Simulation summary

single F-for-O substitution in an amorphous oxide with cation composition In:Ga:Zn = 3:1:2, at an O site originally bonded to In at 2.08 Å, In at 2.16 Å, In at 2.20 Å, In at 2.28 Å, Fermi level at the conduction band minimum, against ½F2 and ½O2 | r²SCAN (remark: a learned potential made the glass; not checked against measurements; one site in one model) | formation energy in charge state +1 -0.92 eV
CCCCC adsorbed on Al/Cu-terminated θ-CuAl$_2$ (101) slab | RPBE//rev-vdW-DF2 (remark: the same calculation in rev-vdW-DF2 missed its lab check; the surface itself rearranges) | formation energy w.r.t. CH$_4$(g) + H$_2$(g) 10.94 eV
a P vacancy near the interface of Al2O3 on In-terminated InP(001), 1.9 Å into the InP from interface 2, the lower cation-terminated (001) face of InP against Al2O3, at a site bonded to 4 In, Fermi level at the VBM of InP, against black P | HSE (remark: one site in one model; includes a wider rearrangement of the stack; not checked against measurements) | defect formation energy in charge state 0 1.86 eV
Hf(N(CH3)2)4(NH3) adsorbed on Hf/N-terminated HfN(100) | r²SCAN+rVV10//rev-vdW-DF2 (remark: the same calculation in rev-vdW-DF2 missed its lab check) | formation energy relative to Hf(s), CH$_4$(g), NH$_3$(g) and H$_2$(g) 2.37 eV
N on Si's site near the interface of pseudomorphic Si0.75Ge0.25 on Si(001), 0.3 Å into the Si0.75Ge0.25 from interface 1, at a site bonded to 1 Ge + 3 Si, Fermi level at the VBM of Si0.75Ge0.25, against N2 molecules and Si | r²SCAN (remark: one site in one model; not checked against measurements) | defect formation energy in charge state +1 1.42 eV | defect formation energy in charge state 0 1.25 eV | defect formation energy in charge state -1 1.59 eV
gallium on the arsenic site near the Al$_2$O$_3$/In$_{0.5}$Ga$_{0.5}$As(110) interface, 0.7 Å into the In0.5Ga0.5As from interface 1, the upper (110) face of In0.5Ga0.5As against Al2O3, at a site bonded to 1 Al + 2 Ga + 1 In, Fermi level at the VBM of In0.5Ga0.5As, against α-Ga and grey As | HISS (remark: one site in one model; a hybrid's energy for a metal is a doubtful reference; not checked against measurements) | defect formation energy in charge state +2 -0.05 eV | defect formation energy in charge state 0 0.13 eV
CHOH on Rh(211) with 1.7 preadsorbed MeCp ligands per nm², 1.78 nm² cell | RPBE//rev-vdW-DF2 (remark: the same calculation in rev-vdW-DF2 missed its lab check on clean surfaces; the layer has a lower arrangement that the search missed) | formation energy relative to CH$_4$(g), H$_2$O(g) and H$_2$(g) 1.33 eV
H interstitial near the amorphous La$_2$O$_3$/amorphous HfO$_2$ interface, 5.2 Å into the amorphous HfO2 from interface 1, bonded to 1 O at charge +1, bonded to 3 Hf at charge -1, Fermi level at the VBM of amorphous La2O3, against H2 molecules | r²SCAN (remark: one site in one model; not checked against measurements) | defect formation energy in charge state +1 -1.52 eV | defect formation energy in charge state -1 3.07 eV
In vacancy near the heterointerface of In$_{0.5}$Ga$_{0.5}$As grown pseudomorphically on InP(001), 5.1 Å into the In0.5Ga0.5As from interface 1, at a site bonded to 4 As, Fermi level at the VBM of In0.5Ga0.5As, against tetragonal In | HSE (remark: one site in one model; the defect moves or rebonds away from this site; not converged with the cell's size; a hybrid's energy for a metal is a doubtful reference; not checked against measurements) | defect formation energy in charge state +1 2.83 eV
Ir(CH3NC(CH3)NCH2)(CO)2 adsorbed on Ir(111) precovered with 23.6 B per nm², 1.61 nm² cell | optB88-vdW//rev-vdW-DF2 (remark: the same calculation in rev-vdW-DF2 missed its lab check on clean surfaces; the surface itself rearranges; the search may have missed a lower arrangement of the layer) | formation energy with Ir(s), CH$_4$(g), NH$_3$(g), H$_2$O(g) and H$_2$(g) as reference species 3.99 eV | ΔE$_{ads}$ relative to the clean surface (positive = weaker adsorption) -1.65 eV
interstitial carbon close to the interface of nitridated SiO$_2$ on the polar faces of 4H-SiC, 2.2 Å into the amorphous SiO2 from interface 2, the C face, (000-1), of 4H-SiC against nitrided SiO2, bonded to 1 O + 1 Si at charge +2, bonded to 1 O + 2 Si at charge -2, Fermi level at the VBM of 4H-SiC, against graphite | r²SCAN (remark: one site in one model; includes a wider rearrangement of the stack; its rebonding leaves an atom further out short of a bond; the defect moves or rebonds away from this site; not converged with the cell's size; not checked against measurements) | defect formation energy in charge state -1 6.91 eV | defect formation energy in charge state -2 9.64 eV
CN on Al/Co-terminated CoAl(110) in the presence of preadsorbed nitrogen (4.4 × 10¹⁴ atoms/cm²), 0.91 nm² cell | rev-vdW-DF2 (remark: this method missed its lab check on clean surfaces) | formation energy relative to CH$_4$(g), NH$_3$(g) and H$_2$(g) 1.88 eV | ΔE$_{ads}$ relative to the clean surface (positive = weaker adsorption) 0.25 eV
O vacancy near the interface of amorphous SiO$_2$ on single-layer MoS$_2$, 4.0 Å into the amorphous SiO2 from interface 2, at a site bonded to 2 Si, Fermi level at the VBM of monolayer MoS2, against O2 molecules | HSE06+D3(BJ) (remark: one site in one model; not checked against measurements) | defect formation energy in charge state +2 6.45 eV | defect formation energy in charge state +1 6.31 eV | defect formation energy in charge state 0 5.75 eV
atomic Ir adsorbed on Al/Ir-terminated IrAl(110) precovered with 5.9 Al(CH3) per nm², 1.02 nm² cell | optB88-vdW//rev-vdW-DF2 (remark: the same calculation in rev-vdW-DF2 missed its lab check on clean surfaces) | formation energy, Ir(s) reference -0.39 eV | ΔE$_{ads}$ relative to the clean surface (positive = weaker adsorption) -1.95 eV
HCO adsorbed on CO-precovered Ru(10-15) with 8.9 CO per nm², 1.35 nm² cell | RPBE//rev-vdW-DF2 (remark: the same calculation in rev-vdW-DF2 missed its lab check on clean surfaces; the layer rearranges into a higher form than its reference, and a lower one may exist; the search may have missed a lower arrangement of the layer) | formation energy relative to CH$_4$(g), H$_2$O(g) and H$_2$(g) 2.75 eV | ΔE$_{ads}$ relative to the clean surface (positive = weaker adsorption) 1.22 eV
interstitial hydrogen close to the interface of o-HfO$_2$(100) with amorphous SiO$_2$, 1.0 Å into the amorphous SiO2 from interface 2, bonded to 1 O at charge +1, bonded to 1 Hf + 1 Si at charge -1, Fermi level at the VBM of orthorhombic HfO2, against H2 molecules | r²SCAN (remark: one site in one model; not checked against measurements) | defect formation energy in charge state +1 -3.59 eV | defect formation energy in charge state -1 3.80 eV
SiH$_3$ adsorbed on the (110) face of molybdenum already covered with 2.3 cyclopentadienyl ligands per square nanometer, 1.75 nm² cell | rev-vdW-DF2 (remark: this method missed its lab check on clean surfaces) | formation energy w.r.t. SiH$_4$(g) + H$_2$(g) -2.25 eV
Al/Ru-terminated RuAl(110) with adsorbed RuCl2(CO)2 | r²SCAN+rVV10//rev-vdW-DF2 (remark: the same calculation in rev-vdW-DF2 missed its lab check; the slab's lower magnetic state isn't used) | formation energy with Ru(s), CH$_4$(g), H$_2$O(g), HCl(g) and H$_2$(g) as reference species -0.26 eV
Al(CH3CH(CH2)CH3)2 adsorbed on Al-terminated D023-ZrAl3(110) | optB88-vdW//rev-vdW-DF2 (remark: the same calculation in rev-vdW-DF2 missed its lab check; some starts fell apart, so it may be short-lived) | E$_f$ [reference phases: Al(s), CH$_4$(g), H$_2$(g)] 3.89 eV
cyclo[C(CH2CH3)CH2CH2CHCH] adsorbed on Al-terminated Ni2Al3(10-11) | RPBE//rev-vdW-DF2 (remark: the same calculation in rev-vdW-DF2 missed its lab check) | formation energy w.r.t. CH$_4$(g) + H$_2$(g) 6.82 eV
near-interface Ga_Al in an a-Al$_2$O$_3$/a-In$_3$GaZn$_2$O$_8$ stack, 4.4 Å into the amorphous Al2O3 from interface 2, at a site bonded to 5 O, Fermi level at the VBM of amorphous In3GaZn2O8, against α-Ga and fcc Al | HISS (remark: one site in one model; a hybrid's energy for a metal is a doubtful reference; not checked against measurements) | defect formation energy in charge state 0 3.11 eV
Si on Hf's site near the interface of amorphous HfO2 on amorphous In3GaZn2O8, 2.5 Å into the amorphous HfO2 from interface 1, at a site bonded to 8 O, Fermi level at the VBM of amorphous In3GaZn2O8, against Si and hcp Hf | HISS (remark: one site in one model; a hybrid's energy for a metal is a doubtful reference; not checked against measurements) | defect formation energy in charge state +2 0.56 eV | defect formation energy in charge state +1 2.53 eV
oxygen vacancy near the interface of germanium (111) with GeO$_2$, 3.0 Å into the amorphous GeO2 from interface 1, at a site bonded to 2 Ge, Fermi level at the VBM of Ge, against O2 molecules | r²SCAN (remark: one site in one model; not converged with the cell's size; not checked against measurements) | defect formation energy in charge state +2 5.27 eV
AlH2Cp adsorbed on Al/Cu-terminated η2-CuAl(001) (axes b < c < a) | rev-vdW-DF2 (remark: this method missed its lab check) | formation energy (against AlH2Cp(g)) -2.15 eV | E$_f$ [reference phases: Al(s), CH$_4$(g), H$_2$(g)] 4.43 eV
CCHCHCHCC adsorbed on Pt(111) | r²SCAN+rVV10//rev-vdW-DF2 (remark: the same calculation in rev-vdW-DF2 missed its lab check) | formation energy w.r.t. CH$_4$(g) + H$_2$(g) 7.42 eV
SiI$_3$ on (010)-oriented NiSi with a mixed Ni/Si terminating layer (crystal axes chosen so that b < a < c) | rev-vdW-DF2 (remark: this method missed its lab check; an adsorbate has partly split; some starts fell apart, so it may be short-lived) | formation energy relative to HI(g), SiH$_4$(g) and H$_2$(g) -4.08 eV
near-interfacial oxygen vacancy in the HfO$_2$/GaN(0001) system, 3.5 Å into the amorphous HfO2 from interface 2, the N face, (000-1), of GaN against HfO2, at a site bonded to 4 Hf, Fermi level at the VBM of GaN, against O2 molecules | HISS (remark: one site in one model; not checked against measurements) | defect formation energy in charge state +1 2.98 eV | defect formation energy in charge state 0 6.76 eV
Hf(CH3NCH2)(N(CH3)2)3 adsorbed on Si-terminated HfSi(210) (axes b < c < a) | RPBE//rev-vdW-DF2 (remark: the same calculation in rev-vdW-DF2 missed its lab check) | formation energy relative to Hf(s), CH$_4$(g), NH$_3$(g) and H$_2$(g) 7.78 eV
V_W near the a-HfO$_2$/1L-WSe$_2$ interface, 3.2 Å into the monolayer WSe2 from interface 1, at a site bonded to 6 Se, Fermi level at the VBM of monolayer WSe2, against bcc W | HSE06+D3(BJ) (remark: one site in one model; a hybrid's energy for a metal is a doubtful reference; not checked against measurements) | defect formation energy in charge state -1 6.18 eV
PtAl$_2$ (Fm-3m, no. 225), neutral Al-site vacancy (VAl), rich limits set by the pure elements or spontaneous vacancies, ignoring other compounds | optB86b-vdW on r²SCAN geometries (remark: not checked against measurements) | defect formation energy (Pt-rich) 1.01 eV | defect formation energy (Al-rich) 2.34 eV
fluorine interstitial defect in a-In-Zn-O, In/Zn = 1/2, at a site where it rests at charge -1 as a fluoride ion, with F bonded to In at 2.21 Å, In at 2.23 Å, Zn at 2.33 Å, Fermi level at the conduction band minimum, against ½F2 | r²SCAN (remark: a learned potential made the glass; not checked against measurements; one site in one model) | formation energy in charge state -1 -2.99 eV
F on O's site in amorphous In-Ga-Zn oxide (In:Ga:Zn = 1:3:2), at an O site originally bonded to Ga at 1.87 Å, Ga at 1.87 Å, Ga at 1.88 Å, Fermi level at the conduction band minimum, against ½F2 and ½O2 | HSE06 (relaxed in HSE06) (remark: a learned potential made the glass; not checked against measurements; one site in one model) | formation energy in charge state +1 0.24 eV